First-principles data

Ba2W2N5 (C2/m) by r²SCAN => daylight through a 10 nm film 62 %, width of hyperbolic range 0.57 eV, mean interband ε2 from 800 to 2500 nm 1.4
tetragonal TlBaUSe₄ (#107) by r2SCAN+rVV10 => hole mass (in the ab plane) 1.1 m_e, hole mass (along c) 0.51 m_e